First-principles data

PET-OMat-S (machine-learned potential) gives TaCrSiC3 (P3m1) (fixed TaMoSiC3 cell) (remark: without LO-TO splitting) a highest-frequency Γ mode without LO–TO splitting of 699 cm-1.